According to vdW-DF-cx, AlCaSi (I4_1md, #109) has an average volume per atom of 21.7 Å3/atom.

At the r2SCAN level, InGa4P3As2 (Imm2) shows an average volume per atom of 22.3 Å3/atom.

According to PBEsol, Ag2SnSTeSe (Cc) has an average volume per atom of 27.3 Å3/atom.

According to PET-OMat-S (machine-learned potential), AuPbSb (F-43m, #216) has an average volume per atom of 28.0 Å3/atom.